Calculated properties

With DD-PBE0 on HSE06 geometries, we obtain for the N-Y pair (N$_{i}$–Y$_{Al}$) in wurtzite AlN (charge +2, spin 1/2, about C1 symmetry, nucleus: N with 4 Al at 1.82 to 1.91 Å, 3.33 Å from the atom with the most spin) an isotropic ¹⁴N hfcc of 5.31 MHz, a dipolar hyperfine coupling T of ¹⁴N (A∥ = A$_{iso}$ + 2T) of 1.62 MHz, a ¹⁴N NQCC of -0.43 MHz and a Voronoi spin population of the atom of 0.028 electrons. Calculations on the B-Al pair (B$_{N}$–Al$_{B}$) in hexagonal BN (at the measured lattice, charge +3, spin 1/2, about Cs symmetry, nucleus: N with 3 B at 1.43 to 1.49 Å, 3.17 Å from the atom with the most spin, mean of 2 alike) with r2SCAN on HSE06 geometries (remark: in a test radical the isotropic part was over 25% off the all-electron value) yield an isotropic ¹⁴N hfcc of 2.03 MHz and a dipolar hyperfine coupling T of ¹⁴N (A∥ = A$_{iso}$ + 2T) of 1.38 MHz. Calculations on the B-Al pair (B$_{Ga}$–Al$_{Ga}$) in wurtzite GaN (charge +1, spin 1/2, about Cs symmetry, nucleus: N with 4 Ga at 1.95 Å, 2.98 Å from the atom with the most spin, mean of 2 alike) with DFT-HSE06 yield an isotropic ¹⁴N hfcc of 3.84 MHz, a dipolar hyperfine coupling T of ¹⁴N (A∥ = A$_{iso}$ + 2T) of 2.39 MHz, a ¹⁴N NQCC of 0.17 MHz, an EFG asymmetry parameter η of 0.12, a Voronoi spin population of the atom of 0.041 electrons and a s-projected spin magnetization within the atom's PAW sphere of 0.002 electrons. With DFT-HSE06, we obtain for the F-Al pair (F$_{O}$–Al$_{Si}$) in sinoite (Si$_{2}$N$_{2}$O) (charge -1, spin 1/2, about C1 symmetry, nucleus: N with 2 Si at 1.69 to 1.70 Å and 1 Al at 1.87 Å, 3.72 Å from the atom with the most spin) (remark: this charge is never the stable one) an isotropic ¹⁴N hfcc of 17.6 MHz, a dipolar hyperfine coupling T of ¹⁴N (A∥ = A$_{iso}$ + 2T) of 1.51 MHz, a ¹⁴N NQCC of -1.86 MHz, an EFG asymmetry parameter η of 0.47, a Voronoi spin population of the atom of 0.039 electrons and a s-projected spin magnetization within the atom's PAW sphere of 0.006 electrons.